Relaxed structures from a DFT study of the reaction Co(C5H5)(CO)* → Co(C5H5)* + CO* (further dissociation; following CoCp(CO)2 → Co(C5H5)(CO)* + CO*; the grafted Co is bonded to four Co of the surface) on bare Co(0001)

They can include metastable forms and reference structures, such as a clean host or a free molecule. Learned potentials proposed many of the starting structures, and made any amorphous part.

A slab (C7Co65H5O2, net moment 114.6 μB), relaxed in r2SCAN+rVV10 with the first 32 atoms held:
79
Lattice="9.8533 0 0 -4.9267 8.5332 0 0 0 22.5" pbc="T T F"
Co 0 1.422 6
Co 2.463 1.422 6
Co 4.927 1.422 6
Co 7.39 1.422 6
Co -1.232 3.555 6
Co 1.232 3.555 6
Co 3.695 3.555 6
Co 6.158 3.555 6
Co -2.463 5.689 6
Co 0 5.689 6
Co 2.463 5.689 6
Co 4.927 5.689 6
Co -3.695 7.822 6
Co -1.232 7.822 6
Co 1.232 7.822 6
Co 3.695 7.822 6
Co 1.232 0.711 8.001
Co 3.695 0.711 8.001
Co 6.158 0.711 8.001
Co 8.622 0.711 8.001
Co 0 2.844 8.001
Co 2.463 2.844 8.001
Co 4.927 2.844 8.001
Co 7.39 2.844 8.001
Co -1.232 4.978 8.001
Co 1.232 4.978 8.001
Co 3.695 4.978 8.001
Co 6.158 4.978 8.001
Co -2.463 7.111 8.001
Co 0 7.111 8.001
Co 2.463 7.111 8.001
Co 4.927 7.111 8.001
Co 3.695 3.558 10.037
Co -2.468 5.697 10.043
Co 2.471 5.697 10.032
Co 4.928 5.708 10.041
Co 3.696 7.839 10.043
Co 0 1.438 10.083
Co 2.457 1.419 10.066
Co 4.917 1.42 10.052
Co 7.386 1.436 10.071
Co -1.232 3.544 10.09
Co 1.221 3.552 10.059
Co 6.17 3.554 10.068
Co 0 5.687 10.062
Co -3.701 7.832 10.084
Co -1.233 7.813 10.079
Co 1.217 7.817 10.059
Co 6.128 4.998 11.944
Co 3.702 0.709 11.974
Co 6.152 0.685 11.961
Co 8.635 0.716 11.965
Co 2.471 2.848 11.972
Co 4.908 2.846 11.964
Co -1.281 5.004 11.986
Co 1.311 4.987 11.979
Co 3.716 4.986 11.952
Co -2.451 7.127 12.04
Co 2.485 7.119 11.953
Co 1.245 0.753 12.072
Co 7.353 2.822 12.064
Co 0.025 2.902 12.113
Co 0 7.083 12.055
Co 4.916 7.12 12.069
C -3.867 7.802 13.436
C -1.187 3.695 13.575
Co 0.081 4.92 13.937
O 7.77 3.058 14.121
H 2.453 6.477 14.608
O -3.682 7.84 14.603
H 0.03 7.654 14.853
C 1.557 6.015 14.998
C 0.278 6.641 15.135
H 2.256 3.965 15.537
C 1.463 4.695 15.519
C -0.6 5.705 15.743
C 0.133 4.503 15.979
H -1.648 5.865 15.95
H -0.268 3.593 16.397

A slab (C7Co65H5O2, net moment 114.5 μB), relaxed in r2SCAN+rVV10 with the first 32 atoms held:
79
Lattice="9.8533 0 0 -4.9267 8.5332 0 0 0 22.5" pbc="T T F"
Co 0 1.422 6
Co 2.463 1.422 6
Co 4.927 1.422 6
Co 7.39 1.422 6
Co -1.232 3.555 6
Co 1.232 3.555 6
Co 3.695 3.555 6
Co 6.158 3.555 6
Co -2.463 5.689 6
Co 0 5.689 6
Co 2.463 5.689 6
Co 4.927 5.689 6
Co -3.695 7.822 6
Co -1.232 7.822 6
Co 1.232 7.822 6
Co 3.695 7.822 6
Co 1.232 0.711 8.001
Co 3.695 0.711 8.001
Co 6.158 0.711 8.001
Co 8.622 0.711 8.001
Co 0 2.844 8.001
Co 2.463 2.844 8.001
Co 4.927 2.844 8.001
Co 7.39 2.844 8.001
Co -1.232 4.978 8.001
Co 1.232 4.978 8.001
Co 3.695 4.978 8.001
Co 6.158 4.978 8.001
Co -2.463 7.111 8.001
Co 0 7.111 8.001
Co 2.463 7.111 8.001
Co 4.927 7.111 8.001
Co 1.227 3.559 10.037
Co -2.464 5.698 10.041
Co -0.009 5.708 10.041
Co 2.448 5.698 10.032
Co 1.221 7.839 10.044
Co 0.003 1.421 10.05
Co 2.463 1.42 10.066
Co 4.917 1.44 10.085
Co 7.386 1.436 10.069
Co 6.151 3.544 10.089
Co -1.25 3.555 10.068
Co 3.699 3.553 10.061
Co 4.921 5.687 10.06
Co -3.702 7.813 10.08
Co -1.234 7.83 10.084
Co 3.702 7.817 10.056
Co -1.206 5 11.945
Co 2.436 7.121 11.949
Co 1.219 0.707 11.972
Co 6.141 0.716 11.964
Co 8.624 0.686 11.958
Co 0.014 2.847 11.961
Co 2.452 2.848 11.974
Co 1.207 4.988 11.951
Co 3.613 4.988 11.979
Co 6.208 5.006 11.982
Co 3.681 0.754 12.058
Co 7.424 2.823 12.061
Co 4.9 2.906 12.117
Co -2.483 7.128 12.051
Co 0.007 7.128 12.074
Co 4.921 7.084 12.054
C -1.113 7.697 13.443
C 6.116 3.702 13.572
Co 4.853 4.933 13.934
O 7.013 3.063 14.117
H 2.445 6.424 14.617
O -1.298 7.775 14.607
H 4.831 7.684 14.8
C 3.362 5.999 15
C 4.623 6.668 15.103
C 3.509 4.694 15.543
H 2.742 3.936 15.588
C 5.542 5.774 15.713
H -3.266 5.973 15.898
C 4.853 4.554 15.983
H 5.29 3.665 16.41

A slab (C7Co65H5O2, net moment 115.5 μB), relaxed in r2SCAN+rVV10 with the first 32 atoms held:
79
Lattice="9.8533 0 0 -4.9267 8.5332 0 0 0 22.5" pbc="T T F"
Co 0 1.422 6
Co 2.463 1.422 6
Co 4.927 1.422 6
Co 7.39 1.422 6
Co -1.232 3.555 6
Co 1.232 3.555 6
Co 3.695 3.555 6
Co 6.158 3.555 6
Co -2.463 5.689 6
Co 0 5.689 6
Co 2.463 5.689 6
Co 4.927 5.689 6
Co -3.695 7.822 6
Co -1.232 7.822 6
Co 1.232 7.822 6
Co 3.695 7.822 6
Co 1.232 0.711 8.001
Co 3.695 0.711 8.001
Co 6.158 0.711 8.001
Co 8.622 0.711 8.001
Co 0 2.844 8.001
Co 2.463 2.844 8.001
Co 4.927 2.844 8.001
Co 7.39 2.844 8.001
Co -1.232 4.978 8.001
Co 1.232 4.978 8.001
Co 3.695 4.978 8.001
Co 6.158 4.978 8.001
Co -2.463 7.111 8.001
Co 0 7.111 8.001
Co 2.463 7.111 8.001
Co 4.927 7.111 8.001
Co 2.458 1.419 10.048
Co 4.927 1.426 10.05
Co -1.236 3.551 10.048
Co 3.688 3.55 10.042
Co -0.006 1.416 10.062
Co 7.394 1.408 10.077
Co 1.226 3.565 10.069
Co 6.164 3.564 10.064
Co -2.474 5.68 10.068
Co 0.007 5.69 10.074
Co 2.455 5.691 10.077
Co 4.94 5.682 10.062
Co -3.693 7.82 10.057
Co -1.229 7.813 10.062
Co 1.233 7.832 10.077
Co 3.699 7.823 10.066
Co 1.227 0.712 11.977
Co 3.683 0.72 11.972
Co 6.114 0.749 12.035
Co -0.005 2.836 11.966
Co 2.463 2.832 11.966
Co 7.402 2.832 11.975
Co 4.921 2.855 11.963
Co -1.228 4.974 11.962
Co 3.707 4.963 11.957
Co -2.455 7.116 11.983
Co -0.009 7.128 12.008
Co 2.485 7.1 12.034
Co 4.93 7.128 11.979
Co 8.622 0.703 12.071
Co 1.226 4.959 12.06
Co 6.161 4.978 12.113
C 2.024 6.533 13.728
C 5.817 5.107 13.809
Co 2.269 8.377 13.969
O 1.748 5.56 14.371
H 7.523 2.698 14.581
O 5.585 5.192 14.939
C 7.364 1.715 15.006
H 5.134 1.563 15.087
C 6.098 1.124 15.291
C 8.387 0.824 15.44
H -0.404 0.992 15.356
C 1.414 8.397 15.894
C 2.828 8.212 15.988
H 0.664 7.685 16.203
H 3.325 7.336 16.377

A slab (C7Co65H5O2, net moment 114.8 μB), relaxed in r2SCAN+rVV10 with the first 32 atoms held:
79
Lattice="9.8533 0 0 -4.9267 8.5332 0 0 0 22.5" pbc="T T F"
Co 0 1.422 6
Co 2.463 1.422 6
Co 4.927 1.422 6
Co 7.39 1.422 6
Co -1.232 3.556 6
Co 1.232 3.556 6
Co 3.695 3.556 6
Co 6.158 3.556 6
Co -2.463 5.689 6
Co 0 5.689 6
Co 2.463 5.689 6
Co 4.927 5.689 6
Co -3.695 7.822 6
Co -1.232 7.822 6
Co 1.232 7.822 6
Co 3.695 7.822 6
Co 1.232 0.711 8.001
Co 3.695 0.711 8.001
Co 6.158 0.711 8.001
Co 8.622 0.711 8.001
Co 0 2.844 8.001
Co 2.463 2.844 8.001
Co 4.927 2.844 8.001
Co 7.39 2.844 8.001
Co -1.232 4.978 8.001
Co 1.232 4.978 8.001
Co 3.695 4.978 8.001
Co 6.158 4.978 8.001
Co -2.463 7.111 8.001
Co 0 7.111 8.001
Co 2.463 7.111 8.001
Co 4.927 7.111 8.001
Co 0.003 1.416 10.047
Co 7.395 1.411 10.045
Co -1.234 3.542 10.027
Co 3.693 3.561 10.05
Co 6.157 3.557 10.046
Co 1.234 7.818 10.044
Co 2.472 1.415 10.069
Co 4.912 1.412 10.069
Co 1.223 3.566 10.064
Co -2.468 5.7 10.057
Co -0.005 5.688 10.057
Co 2.448 5.683 10.078
Co 4.92 5.698 10.08
Co -3.695 7.805 10.09
Co -1.249 7.822 10.102
Co 3.707 7.804 10.076
Co 1.225 0.709 11.963
Co 6.183 0.721 11.957
Co 8.629 0.705 11.981
Co -0.006 2.83 11.959
Co 7.38 2.831 11.958
Co 2.447 2.866 11.961
Co 4.927 2.858 11.965
Co -1.265 4.906 11.964
Co 3.677 4.974 11.986
Co 6.158 4.968 11.984
Co 0.046 7.136 12.002
Co 2.475 7.114 11.981
Co 3.692 0.758 12.068
Co 1.208 4.995 12.054
Co -2.412 7.054 12.13
Co 4.945 7.101 12.127
C -1.097 7.699 13.589
C 5.209 7.071 13.842
Co -0.726 5.976 13.943
O 3.694 0.257 14.135
H -0.53 3.135 14.579
C -0.542 4.136 14.987
H 1.627 4.7 14.999
O 5.359 7.042 14.989
C 0.603 4.96 15.222
H 7.138 4.488 15.375
C -1.696 4.838 15.435
C 0.15 6.165 15.82
C -1.27 6.09 15.95
H 0.767 7.007 16.093
H -1.914 6.867 16.332

A slab (C7Co65H5O2, net moment 115.7 μB), relaxed in r2SCAN+rVV10 with the first 32 atoms held:
79
Lattice="9.8533 0 0 -4.9267 8.5332 0 0 0 22.5" pbc="T T F"
Co 0 1.422 6
Co 2.463 1.422 6
Co 4.927 1.422 6
Co 7.39 1.422 6
Co -1.232 3.556 6
Co 1.232 3.556 6
Co 3.695 3.556 6
Co 6.158 3.556 6
Co -2.463 5.689 6
Co 0 5.689 6
Co 2.463 5.689 6
Co 4.927 5.689 6
Co -3.695 7.822 6
Co -1.232 7.822 6
Co 1.232 7.822 6
Co 3.695 7.822 6
Co 1.232 0.711 8.001
Co 3.695 0.711 8.001
Co 6.158 0.711 8.001
Co 8.622 0.711 8.001
Co 0 2.844 8.001
Co 2.463 2.844 8.001
Co 4.927 2.844 8.001
Co 7.39 2.844 8.001
Co -1.232 4.978 8.001
Co 1.232 4.978 8.001
Co 3.695 4.978 8.001
Co 6.158 4.978 8.001
Co -2.463 7.111 8.001
Co 0 7.111 8.001
Co 2.463 7.111 8.001
Co 4.927 7.111 8.001
Co 2.457 1.411 10.04
Co 3.697 3.568 10.049
Co 6.157 3.561 10.047
Co -0.014 5.692 10.031
Co 2.47 5.689 10.044
Co 1.226 7.819 10.048
Co -0.001 1.424 10.051
Co 4.918 1.42 10.051
Co 7.388 1.423 10.056
Co -1.235 3.564 10.052
Co 1.223 3.554 10.089
Co -2.462 5.695 10.064
Co 4.921 5.702 10.082
Co -3.705 7.822 10.08
Co -1.238 7.822 10.092
Co 3.706 7.821 10.062
Co 1.229 0.742 11.973
Co 6.154 0.71 11.968
Co 8.608 0.705 11.973
Co -0.043 2.824 12.031
Co 2.513 2.806 12.004
Co 4.938 2.833 11.966
Co 7.371 2.845 11.972
Co 3.658 4.948 12.008
Co -1.217 4.963 11.979
Co 6.159 4.971 11.974
Co 1.221 5.053 11.99
Co 2.456 7.124 11.96
Co 3.698 0.714 12.064
Co -2.476 7.1 12.068
Co 0 7.109 12.061
Co 4.921 7.107 12.107
C -1.161 7.831 13.426
Co 1.283 3.609 13.726
C 4.903 7.086 13.844
O -1.242 7.818 14.607
O 4.88 7.076 14.998
C 0.603 2.631 15.543
C 2.028 2.683 15.544
C 0.115 3.964 15.53
C 2.412 4.051 15.531
H -0.923 4.26 15.513
H 3.424 4.426 15.521
C 1.231 4.846 15.519
H 1.185 5.924 15.511
H 0.003 1.734 15.556
H 2.694 1.834 15.554

A slab (C7Co65H5O2, net moment 115.8 μB), relaxed in r2SCAN+rVV10 with the first 32 atoms held:
79
Lattice="9.8533 0 0 -4.9267 8.5332 0 0 0 22.5" pbc="T T F"
Co 0 1.422 6
Co 2.463 1.422 6
Co 4.927 1.422 6
Co 7.39 1.422 6
Co -1.232 3.556 6
Co 1.232 3.556 6
Co 3.695 3.556 6
Co 6.158 3.556 6
Co -2.463 5.689 6
Co 0 5.689 6
Co 2.463 5.689 6
Co 4.927 5.689 6
Co -3.695 7.822 6
Co -1.232 7.822 6
Co 1.232 7.822 6
Co 3.695 7.822 6
Co 1.232 0.711 8.001
Co 3.695 0.711 8.001
Co 6.158 0.711 8.001
Co 8.622 0.711 8.001
Co 0 2.844 8.001
Co 2.463 2.844 8.001
Co 4.927 2.844 8.001
Co 7.39 2.844 8.001
Co -1.232 4.978 8.001
Co 1.232 4.978 8.001
Co 3.695 4.978 8.001
Co 6.158 4.978 8.001
Co -2.463 7.111 8.001
Co 0 7.111 8.001
Co 2.463 7.111 8.001
Co 4.927 7.111 8.001
Co -0.003 1.415 10.033
Co -2.473 5.695 10.039
Co 2.469 5.696 10.035
Co 2.47 1.423 10.077
Co 4.91 1.418 10.072
Co 7.383 1.427 10.062
Co -1.23 3.562 10.07
Co 1.224 3.559 10.068
Co 3.687 3.558 10.062
Co 6.155 3.553 10.063
Co -0.005 5.686 10.068
Co 4.922 5.704 10.067
Co -3.711 7.817 10.063
Co -1.233 7.835 10.076
Co 1.226 7.821 10.06
Co 3.702 7.817 10.066
Co 1.231 0.712 11.964
Co 6.161 0.709 11.979
Co 8.607 0.706 11.971
Co -0.006 2.778 11.993
Co 2.443 2.867 12.019
Co 4.923 2.854 11.981
Co 7.398 2.853 12.017
Co -1.289 5.008 12.004
Co 1.289 5.014 11.996
Co 3.701 4.975 11.971
Co 6.144 4.974 11.973
Co -2.465 7.113 11.965
Co 0.006 7.088 12.014
Co 2.46 7.122 11.969
Co 3.693 0.713 12.115
Co 4.924 7.113 12.118
Co 0.015 4.255 13.719
C 3.616 0.672 13.848
C 4.988 7.201 13.849
O 3.554 0.638 15.002
O 5.03 7.264 15.001
H -0.257 1.958 15.5
C -0.123 3.028 15.501
H 2.099 3.251 15.48
C 1.124 3.714 15.502
H 7.635 3.811 15.518
C -1.157 4.008 15.522
C 0.863 5.111 15.519
C -0.551 5.292 15.532
H 1.605 5.895 15.528
H -1.071 6.238 15.548
